| crystal | space group | system | theory | static SCPH frequency of the lowest zone-center optical mode at 300 K using an MLIP [cm-1] |
|---|---|---|---|---|
| CsMgAlF6 | Imma | temperature: 300 | PET-MAD, anharmonic (SCPH), static frequency at 300 K, on a structure that the potential relaxed and DFT didn't | 61 |
| MgNbNi2Sb2 | P-4m2 | temperature: 300 | PET-OMAD, anharmonic (SCPH), static frequency at 300 K, on a structure that the potential relaxed and DFT didn't | 105 |
| Cs2Zr2O5 | C2/m | temperature: 300 | PET-MAD, anharmonic (SCPH), static frequency at 300 K, on a structure that the potential relaxed and DFT didn't | 41 |
| Cs3TeS3Cl | P63mc | temperature: 300 | PET-MAD, anharmonic (SCPH), static frequency at 300 K, on a structure that the potential relaxed and DFT didn't | 18 |
| LiBeAs | P4/nmm | temperature: 300 | PET-OMAD, anharmonic (SCPH), static frequency at 300 K, on a structure that the potential relaxed and DFT didn't | 112 |
| Hf3PdPt2Sn3 | P3m1 | temperature: 300 | PET-OMAD, anharmonic (SCPH), static frequency at 300 K, on a structure that the potential relaxed and DFT didn't | 58 |
| SrBePH | P4/nmm | temperature: 300 | PET-OMat, anharmonic (SCPH), static frequency at 300 K, on a structure that the potential relaxed and DFT didn't | 102 |
| thallium antimony telluride | R-3m | temperature: 300 | PET-OMat, anharmonic (SCPH), static frequency at 300 K, on a structure that the potential relaxed and DFT didn't | 36 |
| LiCd4P3 | R3m | temperature: 300 | PET-OMAD, anharmonic (SCPH), static frequency at 300 K (on a structure that the potential relaxed and DFT didn't) | 36 |
| cubic sodium tantalate | Pm-3m | temperature: 300 | PET-OMAD, anharmonic (SCPH), static frequency at 300 K, on a structure that the potential relaxed and DFT didn't | 116 |
| CaRh6Si3B | P-6m2 | temperature: 300 | PET-OMAD, anharmonic (SCPH), static frequency at 300 K, on a structure that the potential relaxed and DFT didn't | 111 |
| Ba2AsH | R-3m | temperature: 300 | PET-OMat, anharmonic (SCPH), static frequency at 300 K, on a structure that the potential relaxed and DFT didn't | 63 |